Calculated properties

With a mean-field microkinetic model on rev-vdW-DF2 (worse than guessing on published processes), we obtain for Mo-on-Mo(110) thermal ALD with a Mo(C5H5)(allyl)(CO)2 dose ahead of each H2O dose (doses: 10 Pa for 2 s then 100 Pa for 10 s, with 5 s purges) (remark: this model missed its lab check; the precursor already loosens a ligand as it lands; the model has no sink for the precursor's carbon, so any that stays limits growth; saturation is unsure, as dense layers rebuild the surface; self-limited growth, with solid Mo2C favoured) a net GPC (Mo, 400 °C) of 0.78 atoms/nm². Calculations on the reactant complex of the gas-phase ligand exchange PtH3F3 + AlH3 → PtH4F2 + AlH2F (triplet) with r²SCAN-D4//ωB97X-D3(BJ) (remark: not checked against measurements; a species has a lower, rearranged form; strong spin-orbit coupling is left out) yield a ΔH_298 with respect to the isolated reactants of -551.0 kJ mol⁻¹. With DFT-r2SCAN, we obtain for a Si dangling bond (backed by two Si and one Ge, a model of the Pb1 centre) with Sb in place of the Si near the interface of SiO2 on Si0.75Ge0.25(001) strained to Si (1.0 Å into the Si0.75Ge0.25 from interface 1) (remark: one site in one model; not checked against measurements) a passivation reaction energy (negative if exothermic) exchanging atoms with rhombohedral Sb and Si (Fermi level at mid-gap of Si0.75Ge0.25) of -0.71 eV. With binary-encounter-Bethe (BEB) theory on G0W0 levels//ωB97X-D3(BJ), we obtain for gaseous Si(CH2SiMe3)(OMe)3 (name: trimethoxy(trimethylsilylmethyl)silane) (remark: not checked against measurements) a total electron-impact ionization cross section at 12 eV of 0.810 Å², a total electron-impact ionization cross section at 15 eV of 3.81 Å², a total electron-impact ionization cross section at 20 eV of 11.2 Å², a total electron-impact ionization cross section at 30 eV of 22.2 Å², a total electron-impact ionization cross section at 50 eV of 31.2 Å² and a total electron-impact ionization cross section at 70 eV of 33.2 Å². Calculations on the ligand transfer F* + In(CH3)3 → CH3* + InF(CH3)2, which hands CH3 to a top Zr atom (originally bonded to 6 F) on β-ZrF4(100) (1.54 nm² cell) with r²SCAN+rVV10 yield a r(C-Zr) at the TS, bond formed of 2.32 Å, a r(In-F) at the TS, bond formed of 2.57 Å, a r(In-C) at the TS, bond broken of 2.75 Å, a r(F-Zr) at the TS, bond broken of 1.94 Å and a lower bound on ν‡, the imaginary frequency at the saddle point of 47 cm-1. With optB88-vdW//rev-vdW-DF2, we obtain for HCHO adsorbed on Ru(0001) precovered with 1.3 dmbd per nm² (1.59 nm² cell, dmbd: 2,3-dimethylbutadiene) (remark: the same calculation in rev-vdW-DF2 missed its lab check on clean surfaces; the clean surface's cell may differ in width) an adsorption energy penalty vs. the clean surface (positive = weaker binding) of -0.10 eV. Calculations on an O atom (neighbours Zn at 1.95 Å (which has 4 O), Ga at 2.02 Å (4 O), Zn at 2.05 Å (4 O), Zn at 2.12 Å (4 O); 3.97 Å from the defect) at an O vacancy (charge +2; the missing O was bonded to 3 Ga; nearest metals Ga at 2.5 Å, Ga at 3.3 Å, Zn at 3.3 Å, Zn at 3.4 Å and Ga at 3.5 Å) in amorphous gallium-zinc oxide (2:1 Ga:Zn) (broadening = 1 eV, energy calibrated to expt. ZnO peak) with r²SCAN with a full core hole (remark: such values missed their lab check; a learned potential made the glass; includes a lasting rearrangement of the glass) yield a photon energy at which the O K-edge absorption cross section first reaches 0.25 Mb of 532.32 eV, an O K-edge XAS centroid (528–548 eV) of 538.47 eV, a photon energy of the 1st of 2 absorption maxima at the oxygen K edge of 533.9 eV and an energy of the 2nd of 2 peaks in the O K-edge XANES of 539.9 eV. Calculations on gaseous CoH(iPr-amd) (name: (N,N'-diisopropylacetamidinato)hydridocobalt) with r²SCAN-D4//ωB97X-D3(BJ) (remark: not checked against measurements; a ground state's spin is unsure) yield an IP_ad of 6.95 eV. With RPBE on r²SCAN geometries, we obtain for the recoil ejection of F from the surface of initially bare diamond(100), with symmetric dimers (2×1), then modified (added F: 15.8 per nm²) (PKA: outermost F with 1 F–C bond to the surface, direction: outward normal, cell: 1.01 nm², temperature: 0 K) (remark: the same calculation in r2SCAN missed its lab check on differences between elements' cohesive energies) an unrelaxed removal energy of neutral F (all atoms fixed) of 4.49 eV. With r²SCAN-D4/SMD//B3LYP-D4, we obtain for the Si-N cleavage reaction in the SiN_x wet etch by aqueous H3PO4 (model cluster Si(NH2)2(OH)-NHSiH3) (3 additional explicit water molecules, 1 M etchant, associative mechanism) (remark: this method missed its lab check) a ΔG(INT3, adduct) vs. separated reactants at 25 °C of -41.9 kJ mol⁻¹, a G_rel of the 4th TS (3 hydrogen transfers, 25 °C, zero at separated reactants) of -17.9 kJ mol⁻¹, a free energy of the adduct INT4 relative to the isolated reactants at 25 °C of -56.2 kJ mol⁻¹ and a G(TS5, Si–N cleavage) − G(separated reactants) at 25 °C of -28.0 kJ mol⁻¹. Calculations on an O atom (bonded to N and 2 Hf of the surface) of reacted atomic O (turned into H2NO (with NH2 from the slab, on Hf)) on aminated m-HfO2(001) (3.8 μ-NH2 nm⁻², 3.8 μ-OH nm⁻²) (adsorbate coverage of 0.95 per nm²) with HSE06 ΔSCF on r²SCAN+rVV10 geometries (remark: not checked against measurements; the surface is metastable, as it has a lower form; other products may be lower) yield an O 1s XPS peak shift in binding energy, referenced to O with 2 bonded H neighbours in H2O vapour of -3.59 eV. With DFT-HSE06, we obtain for an S-for-N substitution at an N dangling-bond site back-bonded to two Si, near the Si2N2O/Si(001) interface (0.4 Å into the a-Si2N2O from interface 1) (remark: one site in one model; its depth differs with its charge; this method missed its lab check) an a_iso (33S, atom with the most spin, q = +1) of 12.8 MHz. With DFT-r2SCAN, we obtain for S on N's site next to Si on Al's site in wurtzite AlN (space group P63mc) (in its lowest form at each charge) (remark: the pair may not be bound; not checked against measurements) a relaxation volume ΔV_rel of the +2 charge state, Fermi energy at the valence band edge of 10.1 Å³, a relaxation volume ΔV_rel of the +2 charge state, Fermi energy at the conduction band edge of 23.6 Å³, a biaxial strain coefficient of the formation energy ((001) plane, tensile strain positive) in charge state +2, Fermi energy at the valence-band maximum of -10 meV/%, a minimum ∂E_form/∂ε over orientations, uniaxial tension along [100] with lateral relaxation, charge state +2, Fermi level at Ev of -10 meV/% and a formation energy change per unit tensile strain under [100] uniaxial stress, highest value over orientations, q = +2, EF at the valence band maximum of 10 meV/%. Calculations on the gas-phase dissociative ionization e⁻ + SbH(iPr)2 → Sb(iPr)2 + H⁺ + 2 e⁻ with ωB97M-V//ωB97X-D3(BJ) (remark: not checked against measurements) yield a thermodynamic energy threshold E_thr at 0 K of 16.28 eV. Calculations on the point defect Gd(Zn) in ZnSe (chemical potentials referenced to the elemental phases) with DFT-HSE06 (remark: the guest's 4f shell is frozen; not checked against measurements) yield a formation energy with the Fermi level at midgap of -1.61 eV, a ground-state defect charge for EF − EV = Eg/2 of 1 e and a formation energy at the VBM for charge state +1 of -2.82 eV. With PBEsol ΔSCF on r²SCAN+rVV10 geometries, we obtain for a Cl atom (bonded to 3 Ir of the surface) of reacted SOCl2 (split into ClOS (on Ir and O) and Cl (on Ir)) on Ir(111) surface with a 1/4 ML (2×2) oxygen overlayer in fcc hollow sites (adsorbate coverage of 0.98 per nm²) (remark: not checked against measurements; other products may be lower) a ΔBE(Cl 2p3/2) vs. Cl bonded to S in SOCl2(g) (adsorbate-free surface work function Φ added) of -2.13 eV.